Simulation summary

Q: What does Boltzmann equation in r2SCAN+rVV10 give for CaGd₂Te₄ (P2/m, monoclinic)?
A: The fractional contribution of intermode tunnelling to κ_ph at T = 300 K from the phonon Boltzmann equation in r2SCAN is 2.00 % and the mean relative spectral width of the phonon modes at 300 K from Boltzmann transport theory at the r²SCAN level is 1.20 %.

Task: estimate the Boltzmann equation in r2SCAN+rVV10 result for ordered Mg₀.₇₅Cd₀.₂₅O (Pmn2₁, orthorhombic).
Answer: fractional contribution of intermode tunnelling to κ_ph at T = 300 K from the phonon Boltzmann equation in r2SCAN 1.37 %, ratio of κ_L in the most conductive direction to that in the least conductive at 300 K (Boltzmann transport, r²SCAN) 1.35, lowest principal lattice thermal conductivity at 300 K from the phonon Boltzmann equation with r2SCAN force constants 18.21 W/(m K), mean relative spectral width of the phonon modes at 300 K from Boltzmann transport theory at the r²SCAN level 0.74 % and average κ_L at 300 K (BTE, r2SCAN) 20.87 W/(m K)

Task: estimate the Boltzmann equation in r2SCAN result for LiSmMo2O8 (P2/c).
Answer: fractional contribution of intermode tunnelling to κ_ph at T = 300 K from the phonon Boltzmann equation in r2SCAN 42.90 %, ratio of κ_L in the most conductive direction to that in the least conductive at 300 K (Boltzmann transport, r²SCAN) 1.64, lowest directional κ_L at 300 K (r2SCAN) 0.90 W/(m K), mean relative spectral width of the phonon modes at 300 K from Boltzmann transport theory at the r²SCAN level 6.28 % and average κ_L at 300 K (BTE, r2SCAN) 1.18 W/(m K)

Q: What does Boltzmann equation in r2SCAN give for Ruddlesden–Popper Sr3Ti2O7 (I4/mmm)?
A: The fractional contribution of intermode tunnelling to κ_ph at T = 300 K from the phonon Boltzmann equation in r2SCAN is 17.42 %, the ratio of κ_L in the most conductive direction to that in the least conductive at 300 K (Boltzmann transport, r²SCAN) is 1.95, the lowest directional κ_L at 300 K (r2SCAN) is 2.91 W/(m K), the mean relative spectral width of the phonon modes at 300 K from Boltzmann transport theory at the r²SCAN level is 4.16 % and the average κ_L at 300 K (BTE, r2SCAN) is 4.76 W/(m K).